Simulation summary

Ag2 F5 Zn1 (Cc), Hg incorporated on the Zn sublattice (Hg_{Zn}), 1 in 4 by GAM (remark: doubtful: it includes the strain energy of another functional's geometry) => substitution energy 2.6 eV
Al2 Ga5 Sb7 (P1), Cd incorporated on the Ga sublattice (Cd_{Ga}) (site 1 of 3), 1 in 10 by DFT (LDA) (remark: doubtful: it includes the strain energy of another functional's geometry) => substitution energy 0.7 eV
bridgmanite (MgSiO3) (Pnma), Se incorporated on the O sublattice (Se_{O}) (4-fold site), 1 in 24 by DFT-r2SCAN => substitution energy 8.8 eV
ferroelectric LiTaO3, As incorporated on the Li sublattice (As_{Li}), 1 in 8 by DFT (LDA) => substitution energy 5.9 eV
Al2 N8 Zn3 Zr3 (Cm), P incorporated on the N sublattice (P_{N}) (site 5 of 6), 1 in 16 by DFT-PBEsol => substitution energy 0.8 eV
LuAlO3 (Imma), Pb substituting for Al, 1 in 8 by r²SCAN+rVV10 => substitution energy 10.0 eV
Cr1 Ir3 (Pm-3m), Pt incorporated on the Ir sublattice (Pt_{Ir}), 1 in 24 by DFT-r2SCAN (remark: doubtful: it includes the strain energy of another functional's geometry) => substitution energy -0.1 eV
Ag3 Cu4 (I4/mmm), Pt incorporated on the Ag sublattice (Pt_{Ag}) (12-fold site), 1 in 15 by DFT-HSE06 => substitution energy -0.2 eV
Cu2 Mg1 S4 Si1 (Pmn2_1), Ir incorporated on the Mg sublattice (Ir_{Mg}), 1 in 4 by PET-OMat-S (machine-learned potential) => substitution energy 4.4 eV
Ba2 Ga3 In5 (C222), Al incorporated on the In sublattice (Al_{In}) (site 2 of 4), 1 in 15 by DFT-HSE06 => substitution energy 0.3 eV
As3 La8 Se5 (R-3m), Te incorporated on the Se sublattice (Te_{Se}) (site 1 of 3), 1 in 10 by PET-MAD-S 1.6 (machine-learned potential) => substitution energy 1.0 eV
Cu1 S3 Sr1 Y1 (Cmcm), Sc incorporated on the Y sublattice (Sc_{Y}), 1 in 6 by DFT-PBEsol => substitution energy 0.5 eV
Ga5As3Sb2 (Cm), Te substituting for Sb, 1 in 6 by DFT-r2SCAN (remark: doubtful) => substitution energy 0.5 eV
Pd3 Te8 (R-3), Pt incorporated on the Pd sublattice (Pt_{Pd}), 1 in 9 by PET-MAD-S 1.6 (machine-learned potential) => substitution energy -0.1 eV
Ge3 Si2 Sn1 (P-4m2), C incorporated on the Ge sublattice (C_{Ge}) (site 2 of 4), 1 in 12 by SevenNet-l3i5 (machine-learned potential) => substitution energy 1.0 eV
δ-Pd2Al3, Zn incorporated on the Pd sublattice (Zn_{Pd}), 1 in 18 by AM05 (remark: doubtful: it includes the strain energy of another functional's geometry) => substitution energy 1.8 eV
As4 Cu1 La2 Ni3 (P-4m2), Pt incorporated on the Cu sublattice (Pt_{Cu}), 1 in 4 by DFT-PBEsol => substitution energy -0.5 eV
β-GaTe, Mg incorporated on the Te sublattice (Mg_{Te}), 1 in 16 by DFT-r2SCAN (remark: doubtful: it includes the strain energy of another functional's geometry) => substitution energy 2.6 eV
In1 N1 Ti3 (Cmmm), As incorporated on the N sublattice (As_{N}), 1 in 6 by PET-OMat-S (machine-learned potential) => substitution energy 4.0 eV
Al1 Sn3 Zr5 (P6_3/mcm), Pb incorporated on the Al sublattice (Pb_{Al}), 1 in 4 by DFT-PBEsol => substitution energy 0.8 eV
L12 Pt3In (Pm-3m), Ge incorporated on the Pt sublattice (Ge_{Pt}), 1 in 24 by SevenNet-l3i5 (machine-learned potential) => substitution energy 0.1 eV
rock-salt NbC (Fm-3m), Mn substituting for Nb, 1 in 16 by DFT-r2SCAN (remark: doubtful) => substitution energy 2.4 eV
Cu3 Ge2 Sc3 Si1 (P31m), Zn incorporated on the Cu sublattice (Zn_{Cu}), 1 in 9 by PET-OMAD-S (machine-learned potential) => substitution energy 0.2 eV
Ag4 Zn1 (C2/m), In incorporated on the Zn sublattice (In_{Zn}), 1 in 7 by DFT-HSE06 => substitution energy 0.0 eV